Simulation summary

We ran DFT-PBE on Cs3RbTe (Pm-3m) (no spin) and found that its volume is 86.4 Å³/atom.
When the potassium rhodium zinc phosphide KRh4Zn2P2 (P4/mmm, no. 123) is calculated with DFT (r2SCAN), the net magnetic moment is 0.00 μB/atom.
When Ca2RhOsO6 (P21/c) is calculated with DFT (r2SCAN), the calculated least direct gap is 0.65 eV.
When lithium ozonide (LiO3) (P42nm, no. 102) is calculated with DFT (r2SCAN), the net magnetic moment is 0.00 μB/atom.